{"compound": "amorphous InGaZnO4", "system": "Ga atom (bonded to 4 O; 3.63 Å from the defect) at interstitial H (charge -1; as H on metal; nearest metals Zn at 1.7 Å, Ga at 1.7 Å, Ga at 3.1 Å, In at 3.4 Å and In at 3.4 Å)", "method": "LAK on r2SCAN geometries", "remark": "such values missed their lab check; a learned potential made the glass; usually not the lowest form at this charge; includes a lasting rearrangement of the glass", "quadrupole coupling C_Q of ⁷¹Ga [MHz]": 23.0}